{"formula": "Fe4Pr13Mg7", "sg": "R3m", "xc": "PBE", "remark": "4f levels left out", "theoretical k-mesh bandgap (can be wider than the actual bandgap, values under 0.1 eV given as 0) [eV]": 0.00}
{"formula": "BaMn2F7", "sg": "C2/c", "xc": "r2SCAN", "theoretical k-mesh bandgap (can be wider than the actual bandgap, values under 0.1 eV given as 0) [eV]": 0.17}
{"formula": "Na4VFe3O8", "sg": "C2/m", "xc": "r2SCAN", "theoretical k-mesh bandgap (can be wider than the actual bandgap, values under 0.1 eV given as 0) [eV]": 0.00}
{"formula": "Mn4Y2Ba2O11", "sg": "Cmmm", "xc": "r2SCAN", "theoretical k-mesh bandgap (can be wider than the actual bandgap, values under 0.1 eV given as 0) [eV]": 0.00}
{"formula": "Ga2MnAs3O12", "sg": "C2", "xc": "r2SCAN", "theoretical k-mesh bandgap (can be wider than the actual bandgap, values under 0.1 eV given as 0) [eV]": 1.07}
{"formula": "FeMg2OF4", "sg": "Cmcm", "xc": "PBE+U", "theoretical k-mesh bandgap (can be wider than the actual bandgap, values under 0.1 eV given as 0) [eV]": 3.11}
{"formula": "W2MnNi3Ga2", "sg": "Pn-3m", "xc": "PBE", "theoretical k-mesh bandgap (can be wider than the actual bandgap, values under 0.1 eV given as 0) [eV]": 0.00}
{"formula": "Co12Zr2As7", "sg": "P-6", "xc": "PBE", "theoretical k-mesh bandgap (can be wider than the actual bandgap, values under 0.1 eV given as 0) [eV]": 0.00}
{"formula": "Co17Nd2B3", "sg": "R-3m", "xc": "PBE", "remark": "4f levels left out", "theoretical k-mesh bandgap (can be wider than the actual bandgap, values under 0.1 eV given as 0) [eV]": 0.00}
{"formula": "VLi5F8", "sg": "Cmmm", "xc": "PBE+U", "theoretical k-mesh bandgap (can be wider than the actual bandgap, values under 0.1 eV given as 0) [eV]": 2.54}
{"formula": "Mn2W4B", "sg": "Fd-3m", "xc": "PBE", "theoretical k-mesh bandgap (can be wider than the actual bandgap, values under 0.1 eV given as 0) [eV]": 0.00}
{"formula": "AlFe8Nb3", "sg": "P3m1", "xc": "PBE", "theoretical k-mesh bandgap (can be wider than the actual bandgap, values under 0.1 eV given as 0) [eV]": 0.00}
{"formula": "MnInCoO4", "sg": "C2/c", "xc": "PBE+U", "theoretical k-mesh bandgap (can be wider than the actual bandgap, values under 0.1 eV given as 0) [eV]": 0.73}
{"formula": "Pr2NiO4", "sg": "P42/ncm", "xc": "r2SCAN", "remark": "4f levels left out", "theoretical k-mesh bandgap (can be wider than the actual bandgap, values under 0.1 eV given as 0) [eV]": 2.08}
{"formula": "ErCo4B", "sg": "P6/mmm", "xc": "PBE", "remark": "4f levels left out", "theoretical k-mesh bandgap (can be wider than the actual bandgap, values under 0.1 eV given as 0) [eV]": 0.00}
{"formula": "SnCrAgO4", "sg": "Imma", "xc": "PBE+U", "theoretical k-mesh bandgap (can be wider than the actual bandgap, values under 0.1 eV given as 0) [eV]": 0.53}
{"formula": "Ni3CoAg4O8", "sg": "C2/m", "xc": "PBE+U", "theoretical k-mesh bandgap (can be wider than the actual bandgap, values under 0.1 eV given as 0) [eV]": 0.00}
{"formula": "FeCrLu2O6", "sg": "P21/c", "xc": "PBE+U", "theoretical k-mesh bandgap (can be wider than the actual bandgap, values under 0.1 eV given as 0) [eV]": 2.30}
{"formula": "Er3Mn11C4", "sg": "Cmmm", "xc": "PBE", "remark": "4f levels left out", "theoretical k-mesh bandgap (can be wider than the actual bandgap, values under 0.1 eV given as 0) [eV]": 0.00}
{"formula": "Sr3V2O8", "sg": "R-3m", "xc": "PBE+U", "theoretical k-mesh bandgap (can be wider than the actual bandgap, values under 0.1 eV given as 0) [eV]": 3.72}
{"formula": "CrCoLi2F7", "sg": "C2/m", "xc": "r2SCAN", "theoretical k-mesh bandgap (can be wider than the actual bandgap, values under 0.1 eV given as 0) [eV]": 1.51}
{"formula": "In2Ni2Nd5Mg2", "sg": "Pbam", "xc": "PBE", "remark": "4f levels left out", "theoretical k-mesh bandgap (can be wider than the actual bandgap, values under 0.1 eV given as 0) [eV]": 0.00}
{"formula": "Rh2CoO4", "sg": "Fd-3m", "xc": "r2SCAN", "theoretical k-mesh bandgap (can be wider than the actual bandgap, values under 0.1 eV given as 0) [eV]": 1.20}
{"formula": "GaPdMn", "sg": "P-62m", "xc": "PBE", "theoretical k-mesh bandgap (can be wider than the actual bandgap, values under 0.1 eV given as 0) [eV]": 0.00}